Simulation summary

compound  symmetry  method  result
cubic OsSn  P213  Boltzmann equation in r²SCAN  share of the lattice thermal conductivity that is tunnelling between modes at 300 K by the Boltzmann equation in r2SCAN 3.53 %; ratio of the best direction's lattice thermal conductivity to the worst's at 300 K by the Boltzmann equation in r2SCAN 1.00; lattice thermal conductivity in its worst direction at 300 K by the Boltzmann equation in r2SCAN 3.41 W/(m K); mean width of the phonons, as a share of their frequency, at 300 K by the Boltzmann equation in r2SCAN 1.46 %; mean lattice thermal conductivity in r2SCAN at 300 K 3.4 W/(m K)
monoclinic BCuSTe  Cc  HSE06  calculated band gap 1.74 eV
(110) tetragonal Al4FeRh3 surface  P4/mmm  r2SCAN  work function 4.84 eV
monoclinic C3Hf2V2  C2/m  r2SCAN  lowest plasma frequency of any direction 2.56 eV; highest plasma frequency of any direction 3.64 eV; plasma frequency along a 3.23 eV; plasma frequency along b 3.64 eV; plasma frequency along c 2.74 eV; root-mean-square Fermi velocity 3.74 10⁵ m/s